Simulation summary

According to PBE0-D3(BJ)//ωB97X-D3(BJ), the entrance-channel complex of the gas-phase Mo(C6H6)(CO)2 + NH3 → MoH(C6H6)(NH2)(CO)2 oxidative addition (singlet) (remark: not checked against measurements) has an enthalpy at 298 K relative to the separated reactants of -123.2 kJ/mol.

According to rev-vdW-DF2, *HN(CH3)2 → *N(CH3)2 + *H over Ru(0001) (remark: not checked against measurements) has a reaction energy (each species adsorbed separately) of -0.22 eV.

According to harmonic transition-state theory on r2SCAN+rVV10//rev-vdW-DF2, the elementary step MoOCl4* → MoCl4* + O* on CH3-covered Mo(110) with 7.1 preadsorbed CH3 per nm² (1.12 nm² cell) (remark: the same calculation in rev-vdW-DF2 missed its lab check on clean surfaces' barriers; the barrier may be too high, as the path starts above the reactants' lowest state; the layer rearranges into a higher form than its reference, and a lower one may exist; may be too fast, as any rise to the separated fragments isn't counted) has a log10 of the reaction probability per collision from the gas (300 °C, if the layer doesn't block it) of 0.0.

At the r2SCAN ΔSCF level, P_O in α-aluminum oxide (space group R-3c, no. 167) (charge -1, atom: Al with 5 O at 1.81 to 2.16 Å and 1 P at 2.09 Å, 2.1 Å from the defect) (remark: such values missed their lab check, which had only other elements) shows a core-level Al 2p binding-energy shift (relative to the perfect crystal) of -1.57 eV, an initial-state part of the Al 2p shift (relative to the perfect crystal) of -1.21 eV and a final-state (screening) part of the Al 2p shift (relative to the perfect crystal) of -0.36 eV.

According to optB86b-vdW on r2SCAN geometries, dissolved Hf in TiSi2 (space group Fddd) (rich limits set by the pure elements or spontaneous vacancies, ignoring other compounds) (remark: the same calculation in r2SCAN missed its lab check; this route is in doubt) has an equilibrium activation energy of diffusion by Ti vacancies, from its most stable site (Ti-rich) of 7.73 eV and an equilibrium activation energy of diffusion by Ti vacancies, from its most stable site (Si-rich) of 6.08 eV.

According to r2SCAN+rVV10, a shorted capacitor of tetragonal (P4mm) KNbO3 (001) between TiN(001) electrodes (17 cation planes thick, ending in KO, rock-salt TiN strained to fit the film, abrupt single-domain model, polarity named as it started, at the interface that the polarization points toward) (remark: not checked against measurements; the electrode is strained by up to 6.0%; the film lost most of its polarization as it relaxed) has a distance from the film's outermost cations to the electrode's first plane of 2.67 Å, a buckling of the electrode's first plane of 0.88 Å, a Bader charge of the nearer half of the electrode of 3.03 e/nm², a mean Bader charge of the film's outermost O of -1.21 e and a greatest height of the film's O beyond its outermost cations of 0.38 Å.

At the r2SCAN-D4/SMD//B3LYP-D4 with 12 explicit outer waters level, the reaction [Cu(C3H2O4)(H2O)3] + C3H2O4²⁻ ⇌ [Cu(C3H2O4)2(H2O)]²⁻ + 2 H2O in aqueous solution (ligand, in any protonation state: malonate) (remark: the same calculation in ωB97M-V/SMD missed its lab check; the method's mean absolute error on like measurements is 1.9 log units) shows a log10 of the binding constant at 25 °C of 1.3.

According to LAK ΔSCF on r2SCAN geometries, an O atom (neighbours Zn at 2.01 Å (which has 5 O), In at 2.17 Å (5 O), In at 2.23 Å (6 O), In at 2.31 Å (6 O); 3.99 Å from the defect) at interstitial H (charge -1; as H on metal; nearest metals In at 2.0 Å, In at 2.0 Å, In at 2.7 Å, In at 3.1 Å and In at 3.2 Å) in amorphous InZnO_x (In/Zn = 5/1) (remark: not checked against measurements; a learned potential made the glass; usually not the lowest form at this charge; includes a lasting rearrangement of the glass; without the cell's charged background, about 0.2 eV higher per unit of positive charge) has a core-level O 1s binding-energy shift (relative to its element's mean in the defect-free film) of -0.50 eV.

According to HSE06 on r2SCAN+rVV10 geometries, Nb-doped 2H-WS2 (P63/mmc, 12.5% of W sites substituted, 2.3×10²¹ cm⁻³) (bulk layered crystal, periodic array of neutral dopants, at the undoped r2SCAN+rVV10 lattice, no spin-orbit coupling) (remark: not checked against measurements) has an energy of the conduction valley at 0.25 of the way from K to H relative to the band edge (undoped host) of 0.125 eV.

According to DFT-PBEsol, ferroelectric Pca21-phase Hf0.5Zr0.5O2 with uncompensated V_O (1.56% of O sites) ((111) film at 0% biaxial strain, one quasi-random Hf16Zr16O63 cell, single domain, axis 1 the long one and 3 along the polarization as counted from fluorite) (remark: not checked against measurements) has an elastic constant C44 of 86 GPa, an elastic constant C55 of 89 GPa and an elastic constant C66 of 127 GPa.

At the r2SCAN on r2SCAN+rVV10 geometries level, a substrate-free film of 5 cation layers cut parallel to (110) from crystalline TiO2 of the α-PbO2 structure type (Pbcn) (indexed on a 4.5 × 5.5 × 4.9 Å cell, bare) (remark: not checked against measurements; these methods wrongly put other TiO2 phases below rutile) shows an energy relative to the bulk rutile (P42/mnm) phase of 237.6 meV per cation and an energy of the crystal that it was cut from relative to the bulk rutile (P42/mnm) phase of -19.5 meV per cation.

According to hybrid DFT (HSE06), the C_O–V_O complex in m-zirconium dioxide (charge +1, spin 1/2, on the O site with 4 Zr at a mean 2.21 Å and the O site with 3 Zr at a mean 2.09 Å, about C1 symmetry, nucleus: O with 3 Zr at 2.03 to 2.19 Å, 3.05 Å from the atom with the most spin) (remark: this charge is never the stable one) has an isotropic ¹⁷O hyperfine coupling a of -4.61 MHz, an axial ¹⁷O hyperfine coupling b (A∥ = a + 2b) of -3.80 MHz, a quadrupole coupling eQVzz/h of ¹⁷O of 0.77 MHz, a field-gradient asymmetry η of 0.48, a net spin on the atom (in its Voronoi cell) of 0.022 electrons and a net s spin on the atom (in its PAW sphere) of 0.001 electrons.

According to rev-vdW-DF2, the band of the O-H stretch of hydrogen-bonded OH bonded to Si (the lower in wavenumber of 2 such; one mode per cell) at the reacting site after the step O-H* + Hf(OMe)4 → O-Hf(OMe)3* + MeOH on α-cristobalite SiO2(101) surface with 4.9 single silanol groups per nm² (1.6 nm² cell) (remark: not checked against measurements; the product may have lower forms) has an infrared intensity (per cell, field normal to the surface) of 170 km/mol.

According to r2SCAN+rVV10//rev-vdW-DF2, CCHCHCCCHO/Ir(211) (remark: the same calculation in rev-vdW-DF2 missed its lab check) has a formation energy (against CH4(g), H2O(g) and H2(g)) of 6.67 eV.

At the r2SCAN+rVV10 level, a free-standing (110) film of 10 cation layers cut from rock salt (Fm-3m) MgO (2×2 cell, with 7 H2O taken up on each face per 50 Å² cell) (remark: not checked against measurements) shows an energy relative to the bulk rock salt (Fm-3m) phase and free H2O at 0 K of -185.9 meV per cation.

At the PBEsol on r2SCAN+rVV10 geometries level, a shorted capacitor of polar (Pca21) Hf0.5Zr0.5O2 (001) between Mo(110) electrodes (8 cation planes thick, ordered alloy, bcc Mo strained to fit the film, abrupt single-domain model, polarization counted from cubic fluorite, with 1/2 O removed for each outermost cation at its top interface) (remark: not checked against measurements; such voltages were far off in lab checks, mostly with the wrong sign) shows a built-in voltage (top electron barrier minus bottom, at zero displacement field) of -0.27 V.

At the HSE06 on r2SCAN geometries level, a Ga atom (neighbours O at 1.81, 1.84, 1.87 and 1.91 Å; nearest metal Ga at 2.77 Å; 3.61 Å from the defect) at an O vacancy (charge +1; the missing O was bonded to 3 Ga; nearest metals Ga at 1.9 Å, Ga at 1.9 Å, Ga at 2.1 Å, Ga at 3.5 Å and Ga at 3.6 Å) in amorphous indium gallium zinc oxide with an atomic ratio of In:Ga:Zn = 1:3:2 (remark: a learned potential made the glass; this form is never the stable one in HSE06) shows a net s spin on the atom (in its PAW sphere) of 0.006 electrons, a net p spin on the atom (in its PAW sphere) of 0.006 electrons and a net d spin on the atom (in its PAW sphere) of 0.001 electrons.

According to r2SCAN-D4/SMD//B3LYP-D4, the aqueous cleavage of the Si-F bond of Si(SiH3)3-F (a cluster model of silicon after a halogen's etch) by OH⁻ (2 further explicit waters, etchant at 1 mol/L, associative path) (remark: this method missed its lab check) has a Gibbs energy of the reactant complex relative to the separated reactants (25 °C) of 31.4 kJ/mol, a Gibbs energy of the intermediate relative to the separated reactants (adduct, 25 °C) of -22.2 kJ/mol, a Gibbs energy of the second transition state relative to the separated reactants (Si-F breaks, 25 °C) of -13.0 kJ/mol and a Gibbs energy of the product complex relative to the separated reactants (25 °C) of -48.7 kJ/mol.

According to r2SCAN+rVV10 on rev-vdW-DF2 geometries, an ordered monolayer of the alkene C10H20 (Ge-H* + R-CH=CH2 → Ge-CH2CH2R*, R = octyl) on (2×1) phase of H on Ge(100) with all dimers doubly occupied (one H per dimer atom) (3.13 molecules per nm², 1 per cell) (remark: not checked against measurements) has a reaction energy per molecule (from the uncoated surface and the gas, negative if favourable) of -2.09 eV.

At the DFT (r2SCAN) level, Mo at the Σ5 (210)[001] symmetric tilt grain boundary in fcc Cu (substituting for Cu 1.7 Å from the boundary plane, one solute atom per 0.86 nm²) (remark: this method missed its lab check) shows a segregation energy from a substitutional site in bulk Cu (negative if bound) of -0.34 eV.

At the transition-state theory on HSE06-D3(BJ)//r2SCAN+rVV10 level, the reaction MoOCl3* + H2 → MoHOCl2* + HCl on amorphous HfO2 with 6.7 OH per nm², carrying the product of MoOCl4 → MoOCl3* + Cl* (1.19 nm² cell, gas at 10 Pa) (remark: not checked against measurements; a lower path may exist; one patch of a glass that a learned potential made; other bonds change too; the precursor's own reaction is doubtful; the reference surface relaxed to a lower form) shows a log10 of the net rate per site in s⁻¹, ignoring competing reactions (150 °C) of -11.9, a log10 of the net rate per site in s⁻¹, ignoring competing reactions (250 °C) of -9.1, a log10 of the net rate per site in s⁻¹, ignoring competing reactions (350 °C) of -7.3 and a log10 of the net rate per site in s⁻¹, ignoring competing reactions (450 °C) of -5.9.

According to HSE06 on r2SCAN geometries, a Ga atom (bonded to 4 O; 3.48 Å from the defect) at interstitial H (charge -1; as a hydroxyl; nearest metals Ga at 2.2 Å, In at 2.6 Å, In at 2.6 Å, Zn at 2.9 Å and In at 3.4 Å) in amorphous InGaZnO4 cooled from the melt at 270 K/ps (remark: such values missed their lab check; a learned potential made the glass; it may ionize in a larger cell; metals trap two of the electrons, and in HSE06 such forms are almost never as stable as charge +1) has a quadrupole coupling C_Q of ⁷¹Ga of -9.7 MHz.

At the r2SCAN+rVV10 level, one Ar atom in Al3O3N (amorphous) (at one cell's bottleneck, in a ring of 6 Al, 2 N and 4 O atoms, centred 0.66 Å from the nearest atom of the undisturbed glass, closest contact Ar to Al 2.27 Å) (remark: not checked against measurements; a learned potential made the glass; bonds of the glass change) shows a barrier to permeation (highest point of the easiest path through the glass, relative to the free gas) of 5.60 eV, a barrier to diffusion (highest point of the easiest path through the glass, relative to the lowest site) of 3.37 eV and a zero-point correction to the barrier to permeation of 0.04 eV.

According to DD-PBE0 on HSE06 geometries, C_O in β-gallium(III) oxide (charge +1, spin 1/2, on the O site with 3 Ga at a mean 1.87 Å, about Cs symmetry, nucleus: O with 4 Ga at 1.91 to 2.07 Å, 2.73 Å from the atom with the most spin, mean of 2 alike) (remark: this charge is never the stable one) has an isotropic ¹⁷O hyperfine coupling a of -8.75 MHz, an axial ¹⁷O hyperfine coupling b (A∥ = a + 2b) of -4.79 MHz, a quadrupole coupling eQVzz/h of ¹⁷O of -1.78 MHz and a net spin on the atom (in its Voronoi cell) of 0.027 electrons.